Compound; Theory; Remark; Energy of a form that breaks surface bonds, relative to the lowest intact form [eV]
W_6 adsorbed on TMS-functionalized α-cristobalite SiO2(101) (2.4 O-TMS and 2.4 OH groups per nm²); r2SCAN+rVV10; "this method missed its lab check; reactions weren't searched for, so a lower one may exist"; -3.35